## an isolated pair of neutral Br and La atoms, lowest electronic state found, relative to the separate atoms
scalar-relativistic PBE0 results
remark: not checked against measurements
V(r = 0.7 Å): 944.3 eV
V(r = 0.8 Å): 569.2 eV
V(r = 0.9 Å): 360.5 eV
V(r = 1 Å): 239.1 eV
V(r = 1.1 Å): 162.8 eV
V(r = 1.2 Å): 112.0 eV

## isolated neutral Se–Lu atom pair, lowest electronic state found, relative to the separate atoms
scalar-relativistic MP2 results
remark: not checked against measurements; less sure, as one determinant describes the pair poorly
V(r = 1.3 Å): 50.54 eV

## isolated neutral Ne–Te atom pair, lowest electronic state found, relative to the separate atoms
scalar-relativistic CCSD(T) results
remark: not checked against measurements
V(r = 0.5 Å): 1015.1 eV
V(r = 0.6 Å): 581.9 eV
V(r = 0.7 Å): 358.4 eV
V(r = 0.8 Å): 229.1 eV
V(r = 0.9 Å): 143.9 eV
V(r = 1 Å): 89.27 eV

## isolated neutral Sc–Sn atom pair, lowest electronic state found, relative to the separate atoms
scalar-relativistic Hartree-Fock results
remark: not checked against measurements
V(r = 0.6 Å): 1036.2 eV
V(r = 0.7 Å): 603.0 eV
V(r = 0.8 Å): 372.9 eV
V(r = 0.9 Å): 243.2 eV
V(r = 1 Å): 164.6 eV
V(r = 1.1 Å): 113.6 eV

## isolated neutral Sc–Pd atom pair, lowest electronic state found, relative to the separate atoms
scalar-relativistic MP2 results
remark: not checked against measurements
V(r = 0.3 Å): 6635.9 eV
V(r = 0.35 Å): 4451.5 eV
V(r = 0.4 Å): 3110.4 eV
V(r = 0.45 Å): 2243.5 eV
V(r = 0.5 Å): 1658.1 eV
V(r = 0.6 Å): 955.5 eV

## isolated neutral Se–Br atom pair, lowest electronic state found, relative to the separate atoms
scalar-relativistic PBE0 results
remark: not checked against measurements
V(r = 0.7 Å): 597.0 eV
V(r = 0.8 Å): 353.0 eV
V(r = 0.9 Å): 221.2 eV
V(r = 1 Å): 143.9 eV
V(r = 1.1 Å): 94.80 eV
V(r = 1.2 Å): 62.17 eV

## isolated neutral N–Lu atom pair, lowest electronic state found, relative to the separate atoms
scalar-relativistic Hartree-Fock results
remark: not checked against measurements
V(r = 0.2 Å): 7928.4 eV
V(r = 0.25 Å): 4815.9 eV
V(r = 0.3 Å): 3130.7 eV
V(r = 0.35 Å): 2104.8 eV
V(r = 0.4 Å): 1449.4 eV
V(r = 0.45 Å): 1024.8 eV

## isolated neutral H–Li atom pair, lowest electronic state found, relative to the separate atoms
scalar-relativistic MP2 results
remark: not checked against measurements
V(r = 0.5 Å): 18.89 eV
V(r = 0.6 Å): 12.04 eV
V(r = 0.7 Å): 7.353 eV
V(r = 0.8 Å): 4.099 eV
V(r = 0.9 Å): 1.846 eV
V(r = 1 Å): 0.299 eV

## an isolated pair of neutral Ga and I atoms, lowest electronic state found, relative to the separate atoms
scalar-relativistic ωB97M-V results
remark: not checked against measurements
V(r = 0.3 Å): 9842.2 eV
V(r = 0.35 Å): 6639.8 eV
V(r = 0.4 Å): 4683.5 eV
V(r = 0.45 Å): 3301.1 eV
V(r = 0.5 Å): 2368.2 eV
V(r = 0.6 Å): 1319.5 eV

## isolated neutral Cl–Ni atom pair, lowest electronic state found, relative to the separate atoms
scalar-relativistic Hartree-Fock results
remark: not checked against measurements
V(r = 0.5 Å): 913.7 eV
V(r = 0.6 Å): 515.2 eV
V(r = 0.7 Å): 281.6 eV
V(r = 0.8 Å): 160.3 eV
V(r = 0.9 Å): 96.70 eV
V(r = 1 Å): 61.56 eV

## isolated neutral S–Pd atom pair, lowest electronic state found, relative to the separate atoms
scalar-relativistic ωB97M-V results
remark: not checked against measurements
V(r = 0.6 Å): 769.6 eV
V(r = 0.7 Å): 467.9 eV
V(r = 0.8 Å): 285.0 eV
V(r = 0.9 Å): 170.0 eV
V(r = 1 Å): 102.1 eV
V(r = 1.1 Å): 62.28 eV

## an isolated pair of neutral Ar and Zn atoms, lowest electronic state found, relative to the separate atoms
scalar-relativistic LDA results
remark: not checked against measurements
V(r = 1.1 Å): 52.44 eV
V(r = 1.2 Å): 34.90 eV
V(r = 1.3 Å): 23.25 eV
V(r = 1.4 Å): 15.57 eV
V(r = 1.5 Å): 10.52 eV
V(r = 1.6 Å): 7.211 eV

## an isolated pair of neutral S and K atoms, lowest electronic state found, relative to the separate atoms
scalar-relativistic MP2 results
remark: not checked against measurements
V(r = 0.45 Å): 970.3 eV
V(r = 0.5 Å): 729.6 eV
V(r = 0.6 Å): 445.4 eV
V(r = 0.7 Å): 294.6 eV
V(r = 0.8 Å): 199.1 eV
V(r = 0.9 Å): 130.1 eV

## isolated neutral Ne–Hf atom pair, lowest electronic state found, relative to the separate atoms
scalar-relativistic Hartree-Fock results
remark: not checked against measurements; lacks spin-orbit coupling, which matters here
V(r = 2.4 Å): 0.667 eV
V(r = 2.6 Å): 0.460 eV
V(r = 2.8 Å): 0.318 eV
V(r = 3 Å): 0.217 eV
V(r = 3.25 Å): 0.131 eV

## an isolated pair of neutral Ne and Ta atoms, lowest electronic state found, relative to the separate atoms
scalar-relativistic CCSD(T) results
remark: not checked against measurements; lacks spin-orbit coupling, which matters here
V(r = 1.4 Å): 13.62 eV
V(r = 1.5 Å): 8.786 eV
V(r = 1.6 Å): 5.746 eV
V(r = 1.8 Å): 2.522 eV
V(r = 2 Å): 1.171 eV
V(r = 2.2 Å): 0.628 eV

## isolated neutral H–Xe atom pair, lowest electronic state found, relative to the separate atoms
scalar-relativistic Hartree-Fock results
remark: not checked against measurements
V(r = 0.05 Å): 10036.6 eV
V(r = 0.07 Å): 6264.0 eV
V(r = 0.1 Å): 3636.2 eV
V(r = 0.125 Å): 2520.8 eV
V(r = 0.15 Å): 1848.2 eV
V(r = 0.2 Å): 1111.0 eV

## isolated neutral Si–Tl atom pair, lowest electronic state found, relative to the separate atoms
scalar-relativistic MP2 results
remark: not checked against measurements; lacks spin-orbit coupling, which matters here
V(r = 1 Å): 136.9 eV
V(r = 1.1 Å): 87.22 eV
V(r = 1.2 Å): 56.44 eV
V(r = 1.3 Å): 36.86 eV
V(r = 1.4 Å): 24.07 eV
V(r = 1.5 Å): 15.54 eV

## an isolated pair of neutral Zr and Pb atoms, lowest electronic state found, relative to the separate atoms
scalar-relativistic Hartree-Fock results
remark: not checked against measurements
V(r = 0.8 Å): 747.8 eV
V(r = 0.9 Å): 461.3 eV
V(r = 1 Å): 294.1 eV

## isolated neutral Sc–Nb atom pair, lowest electronic state found, relative to the separate atoms
scalar-relativistic Hartree-Fock results
remark: not checked against measurements
V(r = 2 Å): 2.765 eV

## isolated neutral Mg–Ta atom pair, lowest electronic state found, relative to the separate atoms
scalar-relativistic MP2 results
remark: not checked against measurements
V(r = 0.25 Å): 8331.0 eV
V(r = 0.3 Å): 5288.6 eV
V(r = 0.35 Å): 3513.2 eV
V(r = 0.4 Å): 2434.8 eV
V(r = 0.45 Å): 1738.9 eV
V(r = 0.5 Å): 1262.3 eV

## isolated neutral F–Si atom pair, lowest electronic state found, relative to the separate atoms
scalar-relativistic CCSD(T) results
remark: not checked against measurements
V(r = 1.4 Å): -5.041 eV

## homonuclear pair of neutral beryllium atoms in isolation, lowest electronic state found, relative to the separate atoms
scalar-relativistic r2SCAN results
remark: not checked against measurements
V(r = 2 Å): -0.330 eV
V(r = 2.2 Å): -0.527 eV

## isolated neutral B–Rh atom pair, lowest electronic state found, relative to the separate atoms
scalar-relativistic PBE0 results
remark: not checked against measurements
V(r = 0.9 Å): 49.08 eV
V(r = 1 Å): 25.56 eV
V(r = 1.1 Å): 11.99 eV
V(r = 1.2 Å): 4.091 eV
V(r = 1.3 Å): -0.500 eV
V(r = 1.4 Å): -3.102 eV

## isolated neutral Ga–Tc atom pair, lowest electronic state found, relative to the separate atoms
scalar-relativistic PBE0 results
remark: not checked against measurements
V(r = 2.2 Å): -1.749 eV